a (001)-oriented tetragonal AgIn₄ surface in I4/m, tetragonal (7.3 Å film) was studied in r²SCAN (remark: doubtful: the cell's symmetry or starting geometry may have kept it from a lower structure), where its γ_surf equals 0.32 J m⁻².

Within r²SCAN, a (100)-oriented ε1-Cu₃Ge surface in Pmmn, orthorhombic (10.4 Å film) is found to have a γ_surf of 1.08 J m⁻².

Within PBEsol, a (101̄0)-oriented hexagonal Nb₂CoAl₃ surface in P6₃/mmc, hexagonal (13.3 Å film) is found to have a γ_surf of 2.18 J m⁻².

Within PBEsol, a (110)-oriented tetragonal TaCu₅ surface in P4/mmm, tetragonal (7.7 Å film) is found to have a γ_surf of 2.06 J m⁻².

a (101̄1)-oriented ilmenite-type ZnSnO₃ surface (17.5 Å film) was studied in HSE06, where its γ_surf equals 1.71 J m⁻².

a (101̄0)-oriented hexagonal Sc₂GeN surface in P6₃/mmc, hexagonal (13.9 Å film) was studied in PBEsol (remark: doubtful: the cell's symmetry or starting geometry may have kept it from a lower structure), where its γ_surf equals 2.01 J m⁻².

The (010) surface of HgZn3Te4 in Cm (10.9 Å film) was studied in MACE-MPA-0 (machine-learned potential), where its γ_surf equals 0.15 J m⁻².

Within PBEsol, a (100)-oriented tetragonal Mg₂Si surface in P4/nmm, tetragonal (6.2 Å film) is found to have a γ_surf of 0.93 J m⁻².

a (110)-oriented tetragonal Ta₅Rh₄Pt surface in P4/mmm, tetragonal (6.0 Å film) was studied in r²SCAN+D3(BJ)+SOC (remark: doubtful: it includes the strain energy of another functional's geometry), where its γ_surf equals 3.24 J m⁻².

a (112̄0)-oriented rhombohedral Pt₂AgCu₄ surface in R3m, rhombohedral (4.0 Å film) was studied in HSE06 (remark: doubtful: it includes the strain energy of another functional's geometry), where its γ_surf equals 1.63 J m⁻².

a (101)-oriented tetragonal Ca₃Ag₂Zn surface in P4/mmm, tetragonal (6.9 Å film) was studied in PBEsol, where its γ_surf equals 0.87 J m⁻².

The (001) surface of BaPdIn in C2/m (5.7 Å film) was studied in r²SCAN, where its γ_surf equals 0.45 J m⁻².

The (010) surface of CdHg4S5 in Cm (8.3 Å film) was studied in HSE06, where its γ_surf equals 0.22 J m⁻².

Within HSE06, a (100)-oriented orthorhombic YCoSn surface in Pnma, orthorhombic (14.4 Å film) (remark: doubtful: it includes the strain energy of another functional's geometry) is found to have a γ_surf of 1.47 J m⁻².

Within HISS, a (112̄0)-oriented trigonal InAlSbAs surface in P3m1, trigonal (17.3 Å film) (remark: doubtful: it includes the strain energy of another functional's geometry) is found to have a γ_surf of 0.57 J m⁻².

Within r²SCAN+rVV10, a (110)-oriented monoclinic Sr₄Mg₃Zn₂ surface in C2/m, monoclinic (8.5 Å film) is found to have a γ_surf of 0.75 J m⁻².

Within r²SCAN, the (001) surface of Ni3Sn in Pmmn (4.5 Å film) is found to have a γ_surf of 1.42 J m⁻².

a (110)-oriented monoclinic Ta₅Cr surface in C2/m, monoclinic (9.1 Å film) was studied in LDA (remark: doubtful: it includes the strain energy of another functional's geometry), where its γ_surf equals 3.20 J m⁻².

a (110)-oriented tetragonal LaRhGe surface in I4₁md, tetragonal (6.1 Å film) was studied in r²SCAN+SOC (remark: doubtful: it includes the strain energy of another functional's geometry), where its γ_surf equals 1.01 J m⁻².

Within r²SCAN, the (100) surface of ScZr2In3 in Cmmm (6.6 Å film) is found to have a γ_surf of 1.26 J m⁻².

Within sX-LDA, a (100)-oriented monoclinic Na₂CN₂ surface in C2/m, monoclinic (11.8 Å film) (remark: doubtful: it includes the strain energy of another functional's geometry) is found to have a γ_surf of 0.71 J m⁻².

a (100)-oriented tetragonal SrNiGeN surface in P4/nmm, tetragonal (7.5 Å film) was studied in PET-OMat-S (machine-learned potential), where its γ_surf equals 1.01 J m⁻².

Within HSE06, the (110) surface of MgLaYAl in F-43m (10.6 Å film) (remark: doubtful: it includes the strain energy of another functional's geometry) is found to have a γ_surf of 1.03 J m⁻².

a (100)-oriented tetragonal BaIr₂Sn₂ surface in I4/mmm, tetragonal (4.4 Å film) was studied in PET-OMAD-S (machine-learned potential), where its γ_surf equals 0.86 J m⁻².

Within HISS, the (100) surface of Au2In2Bi in Cmc21 (6.4 Å film) (remark: doubtful: it includes the strain energy of another functional's geometry) is found to have a γ_surf of 0.54 J m⁻².

a (112̄0)-oriented rhombohedral Ga₄BP₅ surface in R3m, rhombohedral (3.7 Å film) was studied in r²SCAN+SOC (remark: doubtful: it includes the strain energy of another functional's geometry), where its γ_surf equals 0.57 J m⁻².

Within BEEF-vdW, a (010)-oriented monoclinic CdZnS₂ surface in Cm, monoclinic (9.8 Å film) (remark: doubtful: it includes the strain energy of another functional's geometry) is found to have a γ_surf of 0.43 J m⁻².

Within PET-MAD-S 1.6 (machine-learned potential), a (100)-oriented tetragonal AuAg₂SiSe₄ surface in I4̄2m, tetragonal (5.8 Å film) is found to have a γ_surf of 0.30 J m⁻².

Within r²SCAN, a (001)-oriented monoclinic PdAu₂Sn₂ surface in C2/c, monoclinic (9.8 Å film) is found to have a γ_surf of 0.77 J m⁻².

Within MACE-MPA-0 (machine-learned potential), a (010)-oriented orthorhombic V₅Si surface in Cmmm, orthorhombic (18.3 Å film) is found to have a γ_surf of 2.86 J m⁻².

a (110)-oriented cubic TiNb₂Mo surface in Fm3̄m, cubic (6.8 Å film) was studied in PET-OMAD-S (machine-learned potential), where its γ_surf equals 2.24 J m⁻².

Within PBEsol, a (100)-oriented tetragonal Ca₂ZnN₂ surface in I4/mmm, tetragonal (5.3 Å film) is found to have a γ_surf of 1.47 J m⁻².